Computed values

Within HSE06 on r2SCAN geometries, an O atom (bonded to 1 In and 2 Ga; 3.00 Å from the defect) at an O vacancy holding one H (charge -1; as H on metal; the missing O was bonded to 2 Ga and 1 Zn; nearest metals Ga at 1.4 Å, Ga at 1.4 Å, Zn at 1.9 Å, Ga at 3.8 Å and In at 3.8 Å) in low-density non-crystalline InGaZnO4 (mass density 5.24 g/cm³) (remark: such values missed their lab check; a learned potential made the glass; metals trap two of the electrons, and in HSE06 such forms are almost never as stable as charge +1) is found to have a ¹⁷O quadrupole coupling C_Q (eQV_zz/h) of 4.36 MHz.